Within PBEsol + Landauer transport, Ru substituting for Cu at the Σ5 (310)[001] symmetric tilt grain boundary in θ-CuAl2 (1.1 solute atoms per nm²) (remark: the same calculation in r2SCAN missed its lab check on pure metals' clean boundaries; may include another fault beside the boundary; the solute hardly binds there; the solute's site lies off the boundary plane; may not be converged) is found to have a change in specific resistance relative to the clean grain boundary of 0.096 fΩ m², a Sharvin-corrected specific resistance of 0.543 fΩ m², a mean electron reflectance of 34.2 % and a Landauer–Büttiker conductance per unit area of 0.6296 ×10¹⁵ S/m².

Within HSE06-D3(BJ)//r²SCAN+rVV10 with a ωB97M-V cluster correction, the etch step (*Ge)GeCl3 + HCl(g) → *GeH + GeCl4(g) (HCl breaking the last Ge-Ge back bond; once the site has reacted with 2 Cl2) on Cl/Si0.5Ge0.5(100)-(2×1) at a coverage of one Cl on each dimer atom (at the Ge that starts bonded to Cl at 2.17, Cl at 2.17, Cl at 2.18 and Ge at 2.57 Å, whose 2.57 Å bond breaks, 1.22 nm² cell) (remark: not checked against measurements; includes the strain of a crowded layer; may include the relief of strain in an etched pit; one random arrangement of the alloy) is found to have an E_rxn (non-interacting products minus non-interacting reactants) of -1.52 eV, a reaction energy from separated reactants to adsorbed products of -1.88 eV and a desorption energy E_des of the volatile product of 0.36 eV.

Within r²SCAN on HSE06 geometries, the As–vacancy pair (As_{Ge}–V_{Ge}) in Ge-I (at the measured lattice, charge -2, spin 1/2, about Cs symmetry, nucleus: Ge with 4 Ge at 2.46 to 2.51 Å, 4.45 Å from the atom with the most spin, mean of 2 alike) (remark: probably depends on the cell's size; sensitive to the k-mesh) is found to have a net unpaired spin inside the atomic Voronoi polyhedron of 0.015 electrons.

Within ωB97X-D3(BJ), the saddle point for the gas-phase SiH3F + BH3 → SiH4 + BH2F ligand-exchange reaction (singlet path) is found to have a magnitude of the imaginary wavenumber of 340 cm⁻¹, a bond length d_Si–B of the additional bond between the two reacting species of 2.36 angstrom, a Mayer bond order of the extra silicon–boron bond connecting the two reactant fragments of 0.20 and a Σq_Hirshfeld (atoms of reactant 1) of 0.10 e.

Within DFT (LDA), KNbO3 in its perovskite form ((110) film at +2% biaxial strain, space group Cm, pseudocubic axes a ≤ b) (remark: the same calculation in r2SCAN+rVV10 missed its lab check; functionals give different space groups; the cell is polar, so this may be a frozen ferroelectric's response; one mode may be slightly unstable; r2SCAN+rVV10 missed a lab check of how strain shifts anatase's soft mode) is found to have a soft-mode frequency (E ∥ a) of 156 cm⁻¹, a frequency of the soft mode polarized along b of 156 cm⁻¹, a soft TO mode frequency for E ∥ c of 162 cm⁻¹, a fraction of the a-axis ionic permittivity due to the soft mode of 0.50, a Δε_soft/ε_ion along b of 0.50 and a soft-mode dielectric strength normalised to the sum over all polar phonons (E ∥ c) of 0.12.

an Ga atom inserted into amorphous ZrO2 (charge +1, mean over cells' lowest sites) was studied in DFT-r2SCAN (remark: this method missed its lab check; a learned potential made the glass), where its distance between Ga and the closest atom equals 2.06 angstrom.

thermal ALD of TiSi2 on Si/Ti-terminated C54-TiSi2(131) (axes a < b < c) from Ti(CH3CH(CH3)O)4, then Si2Cl6, then H2 (doses: 10 Pa for 2 s then 100 Pa for 10 s then 100 Pa for 10 s, with 5 s purges) was studied in a mean-field microkinetic model on optB88-vdW//rev-vdW-DF2 (worse than guessing on published processes) (remark: this model missed its lab check; growth from the precursor alone may be false; the model has no sink for the precursor's carbon, so any that stays limits growth; saturation is unsure, as dense layers rebuild the surface; no growth of TiSi2, with solid Ti3O5 favoured; that may be false, as this functional puts deposition too far uphill), where its net Si growth per cycle at 300 °C equals 0.00 atoms/nm², its net Ti growth per cycle at 300 °C equals 0.00 atoms/nm², its net Si growth per cycle at 400 °C equals 0.00 atoms/nm² and its net Ti growth per cycle at 400 °C equals 0.00 atoms/nm².

Within optB88-vdW//rev-vdW-DF2, Ir(hfac)(CO)2 adsorbed on Ir(111) precovered with 15.5 Zn per nm² (1.61 nm² cell, hfac: hexafluoroacetylacetonate) (remark: the same calculation in rev-vdW-DF2 missed its lab check on clean surfaces) is found to have an adsorption energy, with more negative values meaning stronger binding of -1.33 eV.

Cleavage along the (101) plane of tetragonal ZrAl3 in I4/mmm, no. 139 (D023 structure, cut between atomic planes 0.49 Å apart, with Al outermost on both sides) was studied in DFT-r2SCAN, where its tensile stress across the cleavage plane when rigidly opened by 1.05 Å equals 21.2 GPa, its tensile stress across the cleavage plane when rigidly opened by 1.4 Å equals 15.2 GPa, its tensile stress across the cleavage plane when rigidly opened by 1.9 Å equals 8.06 GPa, its tensile stress across the cleavage plane when rigidly opened by 2.6 Å equals 3.27 GPa and its tensile stress across the cleavage plane when rigidly opened by 3.6 Å equals 1.18 GPa.

The reaction PH2* → PH* + H* (decomposition of an adsorbed fragment; the group's H moves to a surface C atom that is bonded to its site) at the two atoms of one dimer (C-PH2 and bare C) on otherwise H-terminated diamond(001)-(2×1) surface (1.01 nm² cell) was studied in transition-state theory on ωB97M-V//r²SCAN+rVV10 with a CCSD(T) cluster correction (remark: r2SCAN+rVV10 missed its lab check on barriers), where its log k (base 10, s⁻¹), 700 °C equals 9.2, its log k (base 10, s⁻¹), 900 °C equals 9.9 and its log k (base 10, s⁻¹), 1100 °C equals 10.4.

SiCl(CH3)3* dissociation into SiCl(CH3)2* and CH3* on W(110) was studied in r²SCAN+rVV10//rev-vdW-DF2 (remark: the same calculation in rev-vdW-DF2 missed its lab check; the path may rise further; a lower path, on which other bonds change too, may exist; only an estimate, as no saddle converged; further bonds break past the saddle), where its energy barrier for the surface reaction from the adsorbed initial state equals 0.68 eV and its saddle-point energy with respect to the gaseous reactant equals -0.11 eV.

the aqueous cleavage of the Hf-O bond of HfF3-OSi(OH)3 (a cluster model of a silicate of Hf) by water (3 further explicit waters, in pure water, hydrolysis) was studied in r²SCAN-D4/SMD//B3LYP-D4 (remark: this method missed its lab check; the metal has fewer neighbors than in many solids, so may react far more easily than its film; the metal may hold too few waters; ωB97M-V's barriers on metals are below measured ones; forms with a further bridge, which can be much lower, were left out), where its effective activation Gibbs energy at 25 °C (maximum rise above the lowest preceding minimum, reactants included) equals 57.0 kJ/mol and its log₁₀(k_TST/s⁻¹) per bond (pure H₂O, 25 °C) equals 2.8.

Within ωB97X-D3(BJ), gaseous IrH(C2H5)I(CO)3 is found to have a net dipole moment of 3.84 D.

Within RPBE, hexagonal IrAl3 in P63/mmc, no. 194 (Na3As-type structure, in shear on (0001) along [-12-10], other stresses relaxed) (remark: the same calculation in r2SCAN missed its lab check; in r2SCAN an instability sets in before the peak) is found to have an ideal shear strength (first maximum of the true stress) of 8.40 GPa.

Within RPBE on rescaled PBEsol geometries, the solute Co on the (0001) surface of Ru in P63/mmc (unreconstructed, with the A step (close-packed, with a square microfacet), on the vicinal (01-19) surface with terraces 10.5 Å wide on average, between A and B steps in turn, one Co per 8.1 Å of step, with Co in place of a step-edge Ru atom) is found to have a Co site moment, m(Co) of 1.5 Bohr magnetons.

Within rev-vdW-DF2, an ordered monolayer of the sulfonic acid C4H10O3S (R-SO3H → RSO3* + ½ H2, R = butyl) on clean TiN(100) surface (3.2 molecules per nm², 2 per cell) (remark: this kind of calculation missed its lab check) is found to have a SAM thickness (uncoated surface's top atom to molecules' top atom, H atoms excluded) of 6.1 angstrom.